DFT results

Calculations on magnesium on the aluminum site neighboring hafnium on the aluminum site (MgAl–HfAl) in AlN (charge -1, spin 1/2, about Cs symmetry, nucleus: N with 4 Al at 1.87 to 1.90 Å, 3.55 Å from the atom with the most spin) with DD-PBE0 on HSE06 geometries (remark: the sign means little, as η is near 1) yield a ¹⁴N NQCC of 0.12 MHz.